Formula, Space group, System, Functional, Remark, Result
bare TiSi2 (001) substrate (C54 phase), -, "C atom (bonded to H and 2 C, and to Ti of the surface; one of 3 alike) of intact adsorbed Pt(MeCp)Me3, surface concentration Γ = 0.64 nm⁻²", r2SCAN ΔSCF on r2SCAN+rVV10 geometries, "not checked against measurements; the thin slab distorts; the surface is metastable, as it has a lower form; partly dissociated, with a bond stretched by over 18%; at best metastable, as a reacted form is lower", "core-level C 1s binding-energy shift (relative to C bonded to H, 2 C and Pt in gaseous Pt(MeCp)Me3, a mean over 3 such atoms, after adding the adsorbate-free surface's work function) -1.99 eV; initial-state part of the C 1s shift (relative to C bonded to H, 2 C and Pt in gaseous Pt(MeCp)Me3, a mean over 3 such atoms, after adding the adsorbate-free surface's work function) 0.30 eV; final-state (screening) part of the C 1s shift (relative to C bonded to H, 2 C and Pt in gaseous Pt(MeCp)Me3, a mean over 3 such atoms, after adding the adsorbate-free surface's work function) -2.29 eV"
β-Si3N4, -, "iridium in an interstitial position, charge -3, atom: N with 4 Si at 1.80 to 1.95 Å, 2.8 Å from the defect", r²SCAN, -, ground-state Bader charge of N -2.27 e; N Bader charge variation ΔQ with respect to the perfect lattice 0.04 e
cubic BAs, F-43m, "Mn on B's site, in its lowest form at each charge", DD-r2SCAN, not checked against measurements, "acceptor level (1-/0) above E_v 0.56 eV; linear pressure coefficient of ε(0/-1) − E_VBM 7 meV/GPa; pressure dependence of the (0/-1) level depth below E_C, d(E_C − E_T)/dP -13 meV/GPa"
CH4 adsorbed on single-layer MoSe2 without a substrate, -, associative (non-dissociative) adsorption at 0.66 nm⁻², r2SCAN+rVV10, -, net QTAIM charge of the adsorbate -0.01 e; ΔE_vac on adsorption -0.02 eV
"a single Al adatom on Si(111), with one F on each top Si atom", -, -, HSE06//r2SCAN+rVV10, the same calculation in r2SCAN+rVV10 missed its lab check on barriers; the program warned about an electronic state; an idealized termination, adatom migration barrier for hopping in the most favourable direction 0.003 eV
Ga-Zn-O in the amorphous phase (Ga:Zn at. ratio 2:1), -, "O atom (neighbours Ga at 1.89 Å (which has 4 O), Zn at 1.91 Å (3 O), Ga at 2.03 Å (3 O); 2.69 Å from the defect) at an O vacancy (charge 0; the missing O was bonded to 2 Ga and 1 Zn; nearest metals Ga at 1.5 Å, Ga at 1.7 Å, Zn at 2.6 Å, Zn at 3.2 Å and Ga at 3.6 Å), convolved with a 1 eV broadening function, energies calibrated on the observed peak of ZnO", r2SCAN with half a core hole, not checked against measurements; a learned potential made the glass, oxygen K-edge photoabsorption cross section at peak 1 of 3 1.32 Mb; peak absorption cross section at the oxygen K edge (2nd peak out of 3) 0.98 Mb; photoabsorption cross-section σ at the 3rd of 3 O K-edge peaks 0.57 Mb
cubic RhAl, No. 221, "lithium diffusing by the vacancy mechanism, substituting for Al, as a complex with a vacant Al site", r²SCAN, not checked against measurements; may not be converged with the cell's size, solute–vacancy binding energy (positive = attractive) -0.21 eV
cubic Ga3AlP4, No. 215, "tungsten in an interstitial position, chemically ordered alloy", DD-RSH-CAM, "a lower state may be missing; spin-orbit coupling matters here, and is left out; less sure for a partly filled d or f shell; this method missed its lab check", double donor level (1+/2+) above E_v 0.67 eV; double donor level (1+/2+) below E_c 1.70 eV; donor level (0/1+) above E_v 1.23 eV; donor level (0/1+) below E_c 1.14 eV